Computed values

With RPBE//PBE0-D3(BJ), we obtain for the gas-phase reaction Pt(CH3)3Cp → Pt(CH3)2 + cyclo[CH(CH3)CHCHCHCH] (remark: not checked against measurements) a molar enthalpy of reaction at 298 K of 64.2 kJ mol⁻¹. With PBE0-D3(BJ)//ωB97X-D3(BJ) (ωB97X-V for some structures), we obtain for the gas-phase oxidative addition NiCl2 + NH3 → NiH(NH2)Cl2 (remark: the same calculation in ωB97M-V missed its lab check on transition metals' reaction enthalpies; spin-contaminated; a species has a lower, rearranged form) an enthalpy change from reactants to products at 298 K of 198.0 kJ mol⁻¹.